Formula, Space group, Method, Calculated min. direct gap [eV]
orthorhombic LiO4Cl, Cmcm, PBEsol, 6.079